{"formula": "TiTa2SiC4", "sg": "P3m1, No. 156", "xc": "DFT-PBEsol", "lowest optical phonon frequency at Γ (imaginary shown as negative) [1/cm]": 61.49}
{"formula": "Sn2Si3C3", "sg": "Pm, No. 6", "case": "under biaxial strain of +1% in the (100) plane, other dimensions fixed", "xc": "DFT-r2SCAN", "lowest optical phonon frequency at Γ (imaginary shown as negative) [1/cm]": 73.05}
{"formula": "Pt3TeS3Se2", "sg": "Cm", "xc": "rVV10", "lowest optical phonon frequency at Γ (imaginary shown as negative) [1/cm]": 70.07}
{"formula": "Ga4AlP4Sb", "sg": "Imm2, No. 44", "case": "(001) plane strained biaxially by -3%", "xc": "DFT-HSE06", "lowest optical phonon frequency at Γ (imaginary shown as negative) [1/cm]": 63.31}